First-principles data

With DFT (PBE), we obtain for Mn₂Sb (P4/nmm, #129) (spins alternating (110) planes) an electronic DOS in a window of about ±0.2 eV centered on the Fermi energy of 0.681 states/eV per atom, a spin polarization P close to the Fermi level of 18.79 % and a maximum atom-resolved spin moment of 3.711 μB. As measured, Mn2Sb (Cu2Sb type, P4/nmm) has an ordered moment of 3.87 μB (for Mn, Mn II site).
Calculations on In₂AlGaN₃As (Cm, #8) with DFT (PBEsol) yield an electronic DOS in a window of about ±0.2 eV centered on the Fermi energy of 0.115 states/eV per atom.
With PW91, we obtain for ZnWF₆ (R3̄, #148) an electronic DOS in a window of about ±0.2 eV centered on the Fermi energy of 1.721 states/eV per atom.
Calculations on CrP (P63/mmc) with DFT (PBE) yield an electronic DOS in a window of about ±0.2 eV centered on the Fermi energy of 0.626 states/eV per atom and an average electron speed at the Fermi level of 3.479 10⁵ m/s.
Calculations on Sr₂RuSnO₆ (C2/m, #12) (-0.5% uniaxial strain along [100]) with DFT (PBEsol) yield an electronic DOS in a window of about ±0.2 eV centered on the Fermi energy of 0.487 states/eV per atom, a spin polarization P close to the Fermi level of -99.17 %, a maximum atom-resolved spin moment of 1.371 μB, a strain energy per atom of 0.196 meV per atom and a uniaxial normal stress (compression negative) of -0.897 GPa.
Calculations on rock-salt CdTe (Fm-3m) with DFT (LDA) yield an electronic DOS in a window of about ±0.2 eV centered on the Fermi energy of 0.468 states/eV per atom and an average electron speed at the Fermi level of 5.746 10⁵ m/s.
With DFT (LDA), we obtain for zinc-blende InBi (-2.4% biaxial strain in the (110) plane) (remark: doubtful) an electronic DOS in a window of about ±0.2 eV centered on the Fermi energy of 0.135 states/eV per atom.
With PW91, we obtain for ZrTiSi2 (Pmc21) an electronic DOS in a window of about ±0.2 eV centered on the Fermi energy of 0.308 states/eV per atom.
With optB88-vdW, we obtain for NiFe (P6̄m2, #187) (+4.5% shear strain between [1-100] and [0001]) an electronic DOS in a window of about ±0.2 eV centered on the Fermi energy of 0.959 states/eV per atom, an average electron speed at the Fermi level of 3.074 10⁵ m/s, a spin polarization P close to the Fermi level of -52.88 %, a maximum atom-resolved spin moment of 2.433 μB, a strain energy per atom of 4.478 meV per atom and a τ of 2.833 GPa. Experiment gives unstrained Fe0.5Ni0.5 (alloy, Fm-3m) an ordered moment of 2.6 μB (for Fe, neutron diffraction and magnetometry).
Calculations on NiCu3 (R-3m) (-1% biaxial strain in the (0001) plane) with DFT (PBEsol) yield an electronic DOS in a window of about ±0.2 eV centered on the Fermi energy of 0.500 states/eV per atom, an average electron speed at the Fermi level of 5.556 10⁵ m/s, a strain energy per atom of 2.651 meV per atom and a mean in-plane normal stress in the tension-positive convention of -3.799 GPa.
With DFT (PBEsol), we obtain for Pd₂MnNiO₄ (P2/m, #10) (on the lattice of Pd2CoNiO4) an electronic DOS in a window of about ±0.2 eV centered on the Fermi energy of 0.480 states/eV per atom, a spin polarization P close to the Fermi level of -15.30 % and a maximum atom-resolved spin moment of 2.614 μB.
With DFT (r2SCAN), we obtain for DyPtBi (F-43m) (remark: not the ground state) an electronic DOS in a window of about ±0.2 eV centered on the Fermi energy of 2.545 states/eV per atom, an average electron speed at the Fermi level of 0.514 10⁵ m/s, a spin polarization P close to the Fermi level of -94.03 % and a maximum atom-resolved spin moment of 4.725 μB.